Calculated properties

IrPtZnGa (space group Pmmm)
functional: r2SCAN meta-GGA
reflectivity for light of wavelength 450 nm: 48 %
reflectivity for light of wavelength 550 nm: 51 %
reflectivity for light of wavelength 633 nm: 53 %
reflectivity for light of wavelength 650 nm: 54 %

orthorhombic Ga3Ag2Sc3 (space group Cmcm, No. 63)
functional: r2SCAN meta-GGA
reflectivity for light of wavelength 450 nm: 44 %
reflectivity for light of wavelength 550 nm: 48 %
reflectivity for light of wavelength 633 nm: 51 %
reflectivity for light of wavelength 650 nm: 53 %

tetragonal AlAg4Ca5 (space group P4/mmm, No. 123)
functional: r2SCAN meta-GGA
reflectivity for light of wavelength 450 nm: 47 %
reflectivity for light of wavelength 550 nm: 56 %
reflectivity for light of wavelength 633 nm: 65 %
reflectivity for light of wavelength 650 nm: 66 %

tetragonal NpPtK2O6 (space group I4/mmm, No. 139)
functional: r2SCAN meta-GGA
reflectivity for light of wavelength 450 nm: 21 %
reflectivity for light of wavelength 550 nm: 29 %
reflectivity for light of wavelength 633 nm: 25 %
reflectivity for light of wavelength 650 nm: 22 %